We ran optB88-vdW on Rb4TeSeS4 in Cm and found that its formation energy is -1.01 eV atom⁻¹.
We ran MS-PBEl on SrCaPd2Si2 in P4mm and found that its formation energy is -0.63 eV atom⁻¹.